| compound | symmetry | functional | result |
|---|---|---|---|
| Rb3Ba2UO6 | C2/m | r2SCAN+U | energy separation to the next valence band of the same spin 1.34 eV; energy distance to the opposite-spin VBM 1.34 eV |
| PbBOF3 | P21/c | r2SCAN+rVV10 shifted to the HSE06 gap | n at 589 nm along the indicatrix axis 7° from the crystallographic c axis 1.77; index of refraction for b-polarized light (589 nm) 1.78; index of refraction at 589 nm approximately perpendicular to the bc-plane 1.79 |
| Sc3Ru2Ga4 | C2/m | DFT-r2SCAN | absorption cross section per unit volume of a small sphere in water from 400 to 700 nm 13 μm²/μm³; absorption cross section per unit volume of a small sphere in water from 700 to 1350 nm 4.0 μm²/μm³ |
| HfTi3Si4 | Pm | DFT-r2SCAN | absorption cross section per unit volume of a small sphere in water from 400 to 700 nm 15 μm²/μm³; absorption cross section per unit volume of a small sphere in water from 700 to 1350 nm 5.2 μm²/μm³ |
| C15H12N4 | P-1 | r2SCAN+rVV10 | conduction-band effective mass 12° off the ac-plane normal 2.1 m0; effective electron mass at 12° to the a direction 5.9 m0; electron mass 5° off the ab-plane normal 14 m0 |
| C8H4N16O2 | P21/c | r2SCAN+rVV10 | average volume per atom 11 Å^3/atom |
| MnZrS4 | P2/m | DFT-HSE06 | calculated smallest direct gap 1.17 eV |
| La3Rh4Ga4 | I-43m | DFT-r2SCAN | formation energy -0.8 eV per atom |